Task: estimate the ωB97M-V//r2SCAN+rVV10 result for MgCp2 adsorbed on bare β-Ga2O3(010) (coverage 0.73 × 10¹⁴ cm⁻², molecular state) (remark: not checked against measurements; partly dissociated, with a bond stretched by over 18%; the surface is metastable, as it has a lower form).
Answer: energy of adsorption, negative when adsorption is favorable -3.32 eV